First-principles data

yttrium monoaluminate [R-3c, No. 167] by PW91 -> heat of formation -3.35 eV per atom; vs measured: YAlO3 (perovskite, Pnma): formation enthalpy = -1813.4 kJ/mol (298 K)
MnP-type WP [Pnma] by vdW-DF-C09 (remark: doubtful: it includes the strain energy of another functional's geometry) -> heat of formation -0.40 eV per atom
SrNi2Ge2 [I4/mmm, No. 139] by PET-OMat-S (machine-learned potential) -> heat of formation -0.51 eV per atom
Hf4Zr2C5N [Cm, No. 8] by DFT (r2SCAN) -> heat of formation -1.33 eV per atom
Ti4NiPt3Si4 [P-43m, No. 215] by PET-OMat-S (machine-learned potential) -> heat of formation -0.89 eV per atom
InCu3O2 [R-3m, No. 166] by DFT (PBEsol) -> heat of formation -0.44 eV per atom
Fe2Ni [C2/m, No. 12] by PET-OMat-S (machine-learned potential) -> heat of formation 0.01 eV per atom
SnGeO4 [Cmmm, No. 65] by DFT (PBEsol) -> heat of formation -1.74 eV per atom